Calculated properties

[transition-state theory on optB88-vdW//r2SCAN+rVV10] pristine Cu(111), reaction Ru(EtCp)2 → Ru(EtCp)* + EtCp* (Ru(EtCp)2 = bis(ethylcyclopentadienyl)ruthenium) at a full inhibitor layer of iodoethane (bound by EtI → C2H5* + I*; 2.7 per nm²), 10 Pa gas pressure, 1.48 nm² cell (remark: not checked against measurements; a surface atom is drawn up, over an unknown barrier; from a constrained structure, not a true saddle; the final products' energy is unknown; with estimated vibrations): log10 of the site-normalised net rate (s⁻¹) at 150 °C, parallel reactions not considered = -23.9, log10 of the site-normalised net rate (s⁻¹) at 250 °C, parallel reactions not considered = -19.5, log10 of the site-normalised net rate (s⁻¹) at 350 °C, parallel reactions not considered = -16.4
[transition-state theory on rev-vdW-DF2//r2SCAN+rVV10] Si(100) (2×1) reconstructed surface with every dimer atom capped by one Cl, reaction PH3 → PH2* + H* (opening one of the surface's Si-Si bonds), 10 Pa gas pressure, 1.18 nm² cell (remark: this method missed its lab check on sticking probabilities; the product can fall back, so it assumes a further step that takes 1 s; with estimated vibrations): log10 of the site-normalised net rate (s⁻¹) at 150 °C, parallel reactions not considered = -18.8, log10 of the site-normalised net rate (s⁻¹) at 250 °C, parallel reactions not considered = -17.5, log10 of the site-normalised net rate (s⁻¹) at 350 °C, parallel reactions not considered = -16.8, log10 of the site-normalised net rate (s⁻¹) at 450 °C, parallel reactions not considered = -16.2
[transition-state theory on rev-vdW-DF2//r2SCAN+rVV10] pristine Ru(0001), reaction Ru(PhEt)(Et-chd) → Ru(PhEt)* + Et-chd* (Ru(PhEt)(Et-chd) = (1-ethyl-1,4-cyclohexadiene)(ethylbenzene)ruthenium) at a full inhibitor layer of ethanol (bound by EtOH → C2H5O* + ½ H2; 5.7 per nm²), 10 Pa gas pressure, 1.57 nm² cell (remark: not checked against measurements; from a constrained structure, not a true saddle; the final products' energy is unknown; the inhibitors move aside, over an unknown barrier; with estimated vibrations): log10 of the site-normalised net rate (s⁻¹) at 150 °C, parallel reactions not considered = -56.2, log10 of the site-normalised net rate (s⁻¹) at 250 °C, parallel reactions not considered = -45.5, log10 of the site-normalised net rate (s⁻¹) at 350 °C, parallel reactions not considered = -38.2
[transition-state theory on ωB97M-V//r2SCAN+rVV10] amorphous HfO2 with 6.7 OH per 100 Å² of surface, reaction O-H* + Hf(MeCp)2Me2 → O-Hf(MeCp)2Me* + CH4 (Hf(MeCp)2Me2 = dimethylbis(methylcyclopentadienyl)hafnium) at a full inhibitor layer of bis(dimethylamino)dimethylsilane (bound by SiMe2(NMe2)2 + H* → SiC4H12N* + C2H7N; 1.7 per nm²), less one molecule per cell,, 10 Pa gas pressure, 1.19 nm² cell (remark: not checked against measurements; one patch of a glass that a learned potential made; with estimated vibrations): log10 of the site-normalised net rate (s⁻¹) at 150 °C, parallel reactions not considered = -1.6, log10 of the site-normalised net rate (s⁻¹) at 250 °C, parallel reactions not considered = -0.6, log10 of the site-normalised net rate (s⁻¹) at 350 °C, parallel reactions not considered = -1.0
[transition-state theory on r2SCAN+rVV10] pristine Mo(110), reaction [C6H17N2Si]* + MoCp2H2 → H* + [C6H17N2Si]MoH(C5H5)2* (MoCp2H2 = bis(cyclopentadienyl)dihydridomolybdenum) at a full inhibitor layer of bis(dimethylamino)dimethylsilane (bound by SiMe2(NMe2)2 → SiC6H17N2* + ½ H2; 2.0 per nm²), 10 Pa gas pressure, 1.54 nm² cell (remark: not checked against measurements; a structure isn't fully relaxed; from a constrained structure, not a true saddle; other bonds change too; the final products' energy is unknown; with estimated vibrations): log10 of the site-normalised net rate (s⁻¹) at 150 °C, parallel reactions not considered = -30.1, log10 of the site-normalised net rate (s⁻¹) at 250 °C, parallel reactions not considered = -24.6, log10 of the site-normalised net rate (s⁻¹) at 350 °C, parallel reactions not considered = -20.8
[transition-state theory on r2SCAN+rVV10] amorphous SiO2 with 4.1 OH per 100 Å² of surface, reaction O-H* + butanal → O-(butanal·H)*, 10 Pa gas pressure, 1.45 nm² cell (remark: this method missed its lab check on sticking probabilities; one patch of a glass that a learned potential made; the product can fall back, so it assumes a further step that takes 1 s; the slab has a lower form): log10 of the site-normalised net rate (s⁻¹) at 150 °C, parallel reactions not considered = -6.9, log10 of the site-normalised net rate (s⁻¹) at 250 °C, parallel reactions not considered = -8.3, log10 of the site-normalised net rate (s⁻¹) at 350 °C, parallel reactions not considered = -9.3, log10 of the site-normalised net rate (s⁻¹) at 450 °C, parallel reactions not considered = -10.0
[transition-state theory on r2SCAN+rVV10] amorphous Al2O3 with 7.2 OH per 100 Å² of surface, reaction [C6H4N3]* + Mo(CO)6 → [C6H4N3]Mo(CO)5* + CO at a full inhibitor layer of benzotriazole (bound by benzotriazole + OH* → C6H4N3* + H2O; 3.6 per nm²), 10 Pa gas pressure, 1.11 nm² cell (remark: not checked against measurements; one patch of a glass that a learned potential made; the slab has a lower form; with estimated vibrations): log10 of the site-normalised net rate (s⁻¹) at 150 °C, parallel reactions not considered = -15.3, log10 of the site-normalised net rate (s⁻¹) at 250 °C, parallel reactions not considered = -12.4, log10 of the site-normalised net rate (s⁻¹) at 350 °C, parallel reactions not considered = -10.4
[transition-state theory on HSE06-D3(BJ)//r2SCAN+rVV10] a-Si3N4 with 4.3 NH2/nm² and 4.3 NH/nm², reaction Ru(chd)(CO)3 → Ru(chd)(CO)2* + CO (Ru(chd)(CO)3 = tricarbonyl(1,3-cyclohexadiene)ruthenium) at a full inhibitor layer of acetylacetone (enol) (bound by Hacac + NH2* → C5H7O2* + NH3; 3.4 per nm²), 10 Pa gas pressure, 1.16 nm² cell (remark: not checked against measurements; from a constrained structure, not a true saddle; its edge-sharing tetrahedra may be unusually reactive; one patch of a glass that a learned potential made; the final products' energy is unknown; the slab has a lower form; with estimated vibrations): log10 of the site-normalised net rate (s⁻¹) at 150 °C, parallel reactions not considered = -62.1, log10 of the site-normalised net rate (s⁻¹) at 250 °C, parallel reactions not considered = -50.4, log10 of the site-normalised net rate (s⁻¹) at 350 °C, parallel reactions not considered = -42.4
[transition-state theory on r2SCAN+rVV10] pristine C54-TiSi2(001), reaction SiMe3(NMe2) → SiMe3* + NMe2* (with further changes of bonds; SiMe3(NMe2) = (dimethylamino)trimethylsilane), 10 Pa gas pressure, 1.57 nm² cell (remark: this method missed its lab check on sticking probabilities; includes a rearrangement of the surface; other bonds change too; the product can fall back, so it assumes a further step that takes 1 s; the slab has a lower form): log10 of the site-normalised net rate (s⁻¹) at 150 °C, parallel reactions not considered = -2.6, log10 of the site-normalised net rate (s⁻¹) at 250 °C, parallel reactions not considered = -2.8, log10 of the site-normalised net rate (s⁻¹) at 350 °C, parallel reactions not considered = -3.9, log10 of the site-normalised net rate (s⁻¹) at 450 °C, parallel reactions not considered = -5.4
[transition-state theory on rev-vdW-DF2//r2SCAN+rVV10] OH-terminated a-WO3 (4.1 OH/nm²) as a model for tungsten native oxide, reaction HfCp(OMe)3 → Hf(C5H5)(OMe)2* + OMe* (HfCp(OMe)3 = (cyclopentadienyl)trimethoxohafnium), 10 Pa gas pressure, 1.46 nm² cell (remark: this method missed its lab check on sticking probabilities; a lower path may exist; a structure isn't fully relaxed; one patch of a glass that a learned potential made; other bonds change too; the adsorbed molecule has a nearly broken bond; the product can fall back, so it assumes a further step that takes 1 s; with estimated vibrations): log10 of the site-normalised net rate (s⁻¹) at 150 °C, parallel reactions not considered = -3.8, log10 of the site-normalised net rate (s⁻¹) at 250 °C, parallel reactions not considered = -6.6, log10 of the site-normalised net rate (s⁻¹) at 350 °C, parallel reactions not considered = -8.6, log10 of the site-normalised net rate (s⁻¹) at 450 °C, parallel reactions not considered = -10.0
[transition-state theory on r2SCAN+rVV10] bare TiN(100) surface, reaction [C4H10O3Si]H* + MoCl5 → [C4H10O3Si]MoCl4* + HCl at a full inhibitor layer of butyltrihydroxysilane (bound by Si(nBu)(OH)3 → SiC4H11O3* + ½ H2; 5.6 per nm²), 10 Pa gas pressure, 1.78 nm² cell (remark: not checked against measurements; from a constrained structure, not a true saddle; the adsorbed precursor is ionized, so this holds only at about one per cell; the final products' energy is unknown; with estimated vibrations): log10 of the site-normalised net rate (s⁻¹) at 250 °C, parallel reactions not considered = -43.4, log10 of the site-normalised net rate (s⁻¹) at 400 °C, parallel reactions not considered = -34.2, log10 of the site-normalised net rate (s⁻¹) at 550 °C, parallel reactions not considered = -28.4
[transition-state theory on HSE06-D3(BJ)//r2SCAN+rVV10] amorphous TiO2 with 4.1 OH per nm², reaction O-H* + Ti(NMe2)4 → O-Ti(NMe2)3* + HNMe2 (Ti(NMe2)4 = tetrakis(dimethylamido)titanium) at a full inhibitor layer of butanethiol (bound by BuSH + OH* → C4H9S* + H2O; 2.7 per nm²), 1.46 nm² cell, gas at 10 Pa (remark: not checked against measurements; a lower path may exist; a surface atom is drawn up, over an unknown barrier; from a constrained structure, not a true saddle; one patch of a glass that a learned potential made; the separated products may be too high; the top may be a constrained point on the way into the layer; with estimated vibrations): log10 of the site-normalised net rate (s⁻¹) at 150 °C, parallel reactions not considered = -3.2, log10 of the site-normalised net rate (s⁻¹) at 250 °C, parallel reactions not considered = -4.0, log10 of the site-normalised net rate (s⁻¹) at 350 °C, parallel reactions not considered = -4.5
[transition-state theory on optB88-vdW//r2SCAN+rVV10] amorphous InGaZnO4 with 6.9 OH per 100 Å² of surface, reaction O-[C3H9Si]* + MoO2Cl2 → O-MoO2Cl* + [C3H9Si]Cl at a full inhibitor layer of (dimethylamino)trimethylsilane (bound by SiMe3(NMe2) + H* → SiC3H9* + C2H7N; 3.4 per nm²), less one molecule per cell,, 10 Pa gas pressure, 1.16 nm² cell (remark: not checked against measurements; an unconfirmed saddle; one patch of a glass that a learned potential made; other bonds change too; the slab has a lower form; with estimated vibrations): log10 of the site-normalised net rate (s⁻¹) at 250 °C, parallel reactions not considered = -6.2, log10 of the site-normalised net rate (s⁻¹) at 400 °C, parallel reactions not considered = -4.7, log10 of the site-normalised net rate (s⁻¹) at 550 °C, parallel reactions not considered = -3.8
[transition-state theory on HSE06-D3(BJ)//r2SCAN+rVV10] hydroxylated m-ZrO2(-111) with 4.5 bridging OH/nm², reaction O-[C3H9Si]* + Hf(NMe2)4 → O-Hf(NMe2)3* + [C3H9Si]NMe2 (Hf(NMe2)4 = tetrakis(dimethylamido)hafnium) at a full inhibitor layer of (dimethylamino)trimethylsilane (bound by SiMe3(NMe2) + H* → SiC3H9* + C2H7N; 3.0 per nm²), less one molecule per cell,, 10 Pa gas pressure, 1.33 nm² cell (remark: not checked against measurements; from a constrained structure, not a true saddle; the separated products may be too high; with estimated vibrations): log10 of the site-normalised net rate (s⁻¹) at 150 °C, parallel reactions not considered = -17.1, log10 of the site-normalised net rate (s⁻¹) at 250 °C, parallel reactions not considered = -15.0, log10 of the site-normalised net rate (s⁻¹) at 350 °C, parallel reactions not considered = -13.6
[transition-state theory on r2SCAN+rVV10] pristine W(110), reaction HfCp(OMe)3 → C8H13HfO3* + H* (by C-H scission; HfCp(OMe)3 = (cyclopentadienyl)trimethoxohafnium) at a full inhibitor layer of bis(dimethylamino)dimethylsilane (bound by SiMe2(NMe2)2 → SiC4H12N* + C2H6N*; 1.3 per nm²), less one molecule per cell,, 10 Pa gas pressure, 1.48 nm² cell (remark: not checked against measurements; with estimated vibrations): log10 of the site-normalised net rate (s⁻¹) at 150 °C, parallel reactions not considered = 4.1, log10 of the site-normalised net rate (s⁻¹) at 250 °C, parallel reactions not considered = 4.1, log10 of the site-normalised net rate (s⁻¹) at 350 °C, parallel reactions not considered = 4.1